DFT results

We ran r2SCAN meta-GGA on sodium replacing indium in zinc blende indium phosphide (F-43m) (1/16 substitution) (remark: doubtful: the moment doesn't fit the electron count, so bands are partly filled on this k-mesh) and found that its total magnetization of the cell is 0.889 μB and its maximum spin magnetic moment on a single atom is 0.079 μB.
When Ni substituting for Cu in CuHg2InS4 (Pmn21) (1 in 4) is calculated with r2SCAN+rVV10, the total magnetization of the cell is 1.074 μB and the maximum spin magnetic moment on a single atom is 0.933 μB.